Within r²SCAN with semicore states, an O atom (bonded to 1 In, 1 Ga and 1 Zn at 1.94 to 2.15 Å) in amorphous In-Ga-Zn oxide (In:Ga:Zn = 2:3:1) (defect-free, quenched sample 5) (remark: such values missed their lab check; a learned potential made the glass) is found to have a ¹⁷O quadrupole coupling constant (C_Q) of 4.08 MHz.

the gas-phase reaction Mo((CH3)3CN)2(N(CH3)2)2 + SiH3OH → Mo((CH3)3CN)2(N(CH3)2)(OSiH3) + HN(CH3)2 (second reactant: a molecular model of a lone silanol, in its smallest model; surface modeled: silica) was studied in r²SCAN-D4//ωB97X-D3(BJ) (remark: not checked against measurements), where its enthalpy of the singlet transition state relative to the separated reactants at 298 K equals -21.5 kJ/mol.

Within GGA-PBEsol, migration of the S interstitial in rhombohedral perovskite LaAlO3 (path: the lowest for long-range travel along one line, charge +2) (remark: an unconfirmed saddle; not checked against measurements) is found to have a diffusion barrier of 1.83 eV.

Within HSE06 hybrid DFT, N on O's site next to N on O's site in monoclinic HfO2 in P21/c (in its lowest form at each charge) (remark: the supercell may bias an open shell's anisotropy; not checked against measurements) is found to have a lowest eigenvalue of the elastic dipole tensor in charge state +3, with the Fermi level at the VBM (positive for lattice expansion) of 1.6 eV, a second-largest principal value of the elastic dipole tensor P_ij at q = +3 with the Fermi level at the valence band edge (positive sign for expansion) of 8.7 eV and a highest elastic dipole principal value for the defect with charge +3, Fermi level at the top of the valence band (expansion positive) of 11.1 eV.